Computed values

With HSE06 hybrid DFT, we obtain for Nb4Pt (space group Fmmm, #69) a ΔH_f of -0.3 eV per atom.
With LAK, we obtain for Pd2Ti (space group Immm, #71) an electronic density of states near the Fermi level (within about 0.2 eV) of 0.453 states/eV per atom and a mean Fermi velocity ⟨v_F⟩ of 4.211 10⁵ m/s.
Calculations on CGe6Si (space group P3m1, #156) with optB88-vdW yield an electronic density of states near the Fermi level (within about 0.2 eV) of 0.068 states/eV per atom.
With HSE06 hybrid DFT, we obtain for WMo3N4 (space group Pmm2) a calculated VBM–CBM gap of 0.0 eV.
With PBEsol+SOC, we obtain for ordered MgMnSi0.75Ge0.25 (space group I4mm, #107) (uniaxial strain ε = +1.5% along [110]) (remark: not the ground state; doubtful: the result may owe much to the strain of another method's geometry) an electronic density of states near the Fermi level (within about 0.4 eV) of 0.609 states/eV per atom and a maximum atom-resolved spin moment of 2.198 μB.
With PBEsol0+SOC, we obtain for Pb3S4Sn (space group R-3m, #166) (at 6 GPa) (remark: doubtful: the k-mesh, or the interpolation on it, may be too coarse) a calculated lowest direct bandgap of 0.841 eV.
With DFT (PBEsol), we obtain for ZnPd5Al4 (space group P4/mmm) a bulk modulus B of 169 GPa.
With DFT (PBEsol), we obtain for C2N2Ti3V (space group P4/mmm, #123) a stiffness matrix element C33 of 597.7 GPa, a stiffness matrix element C44 of 189.8 GPa, a ν_VRH of 0.211, a v_L (polycrystal) of 10.29 km/s, a S-wave velocity of the polycrystalline material of 6.221 km/s and a Debye characteristic temperature from elastic data of 973.8 K.
Calculations on Au2GaY3 (space group P4/mmm, #123) (uniaxial strain ε = +0.75% along [100]) with r2SCAN meta-GGA (remark: without LO-TO splitting) yield a highest Γ-point phonon frequency of 170 cm⁻¹.
With DFT (PBEsol), we obtain for ordered SnS0.4Te0.6 (space group C2/m, #12) (in the unit cell of Ge5S2Te3) a min. optical phonon freq. at Γ (imag. as negative) of 55.11 cm⁻¹.
Calculations on Si5CGe4 (space group I-4m2) (+3.6% shear strain between [110] and [001]) with r2SCAN meta-GGA yield an electronic density of states near the Fermi level (within about 0.2 eV) of 0.028 states/eV per atom, a strain energy of 6.309 meV/atom and a shear stress component of 3.000 GPa.
Calculations on Cu4Te4Ti (space group I-42m, #121) with SCAN (remark: doubtful: it includes the strain energy of another functional's geometry) yield a ΔH_f of -0.3 eV per atom.
Calculations on BaO8PdV2 (space group P-3, #147) (+1% equibiaxial strain in (11-20)) with vdW-DF2 yield an average volume per atom of 16 Å^3/atom.
With MACE-MPA-0 (machine-learned potential), we obtain for KS5Tl (space group Cm, #8) a min. optical phonon freq. at Γ (imag. as negative) of 39.14 cm⁻¹.
With DFT (PBEsol), we obtain for MgHgTeSe (space group Cm) a ΔH_f of -0.6 eV per atom.
Calculations on MgAl2O4 spinel (space group Fd-3m) (+1% uniaxial strain along [110]) with DFT (PBEsol) yield a min. optical phonon freq. at Γ (imag. as negative) of 251.0 cm⁻¹, a relative permittivity ε_r (electronic contribution, averaged over directions) of 3.120 and a mean long-wavelength refractive index of 1.766. Measurements on unstrained MgAl2O4 (Fd-3m) find an electronic permittivity of 3 (from n squared). Measurements on unstrained MgAl2O4 (cubic spinel, Fd-3m) find a refractive index of 1.72 (ceramic).
Calculations on Mg5O6Zn (space group P-3m1, #164) (+2.25% equibiaxial strain in (0001)) with DFT (PBEsol) yield a calculated VBM–CBM gap of 3.3 eV.
With DFT (PBEsol), we obtain for Al2B3P5 (space group Imm2, #44) an average volume per atom of 15 Å^3/atom.
With TASK, we obtain for Ag2F6Te (space group P-31m, #162) a hole conductivity effective mass (directional harmonic mean) of 1.090 m0.
With HISS, we obtain for Cd4Mg2Se5Te (space group P3m1, #156) a m_e* of 0.16 m0.
Calculations on ordered In0.5Al0.5P0.25Sb0.75 (space group Pmm2, #25) with PET-OMat-S (machine-learned potential) yield a polycrystalline shear modulus in the Voigt-Reuss-Hill approximation of 24.80 GPa, a Young's modulus (Voigt–Reuss–Hill average) of 63.37 GPa, a ν_VRH of 0.278, a calculated Vickers hardness (empirical relation) of 3.745 GPa, a v_L (polycrystal) of 4.172 km/s and a S-wave velocity of the polycrystalline material of 2.315 km/s.
With r2SCAN meta-GGA, we obtain for AgNiP (space group F-43m, #216) a ΔH_f of 0.1 eV per atom.
With optB88-vdW, we obtain for CsRbSe2 (space group Pmc21) an average volume per atom of 36 Å^3/atom.
Calculations on Pb6HfO8 (space group Fm-3m) with DFT (PBEsol) yield a bulk modulus B of 95 GPa.
With PET-MAD-S 1.6 (machine-learned potential), we obtain for AlB4N5 (space group I-4) (+3% biaxial strain in the (001) plane) a direction-averaged lattice contribution to the thermal conductivity at room temperature of 130.5 W/(m·K), a lattice thermal conductivity κ_⊥ (normal to c) at room temperature of 130.1 W/(m·K), a phonon thermal conductivity along the c-axis at room temperature of 131.5 W/(m·K) and a direction-averaged lattice contribution to the thermal conductivity at room temperature with every element isotopically pure of 139.9 W/(m·K).
With DFT (PBEsol), we obtain for Bi2HfO6Sr (space group R3, #146) (at 9 GPa) (remark: without LO-TO splitting) a highest Γ-point phonon frequency of 656 cm⁻¹.
With DFT-LDA, we obtain for ordered Hf0.5Zr1.5Pt (space group P4mm, #99) an electronic density of states near the Fermi level (within about 0.2 eV) of 0.521 states/eV per atom.
Calculations on Ba3STe2 (space group P-3m1, #164) with GW (G0W0 from LDA) yield a calculated VBM–CBM gap of 2.5 eV.
Calculations on AgCdGeNaSe4 (space group I-4, #82) (uniaxial strain ε = +1% along [100]) with r2SCAN meta-GGA yield a min. optical phonon freq. at Γ (imag. as negative) of 28.70 cm⁻¹.
With WC, we obtain for Mo3Nb (space group Fm-3m, #225) a bulk modulus B of 252 GPa.
With WC, we obtain for Cs2F4InRb (space group P2/m, #10) (remark: doubtful) a hole conductivity effective mass (directional harmonic mean) of 1.671 m0.
Calculations on ordered AgScS1.5Se0.5 (space group C2, #5) ((001) biaxial strain, ε_∥ = +2%, ε_⊥ = 0) with PBEsol0 yield a calculated lowest direct bandgap of 3.783 eV.